Calculated properties

Compound	Space group	System	Method	Remark	Result
NaSbSeTe	-	freestanding sheet	RPBE	-	calculated direct band gap 0.665 eV
Mg₃ZnO₄	C2/m	(001)-plane biaxial strain: +0.5%	rigid-ion Morse (force field)	without LO-TO splitting	highest Γ-point phonon frequency 691 cm^-1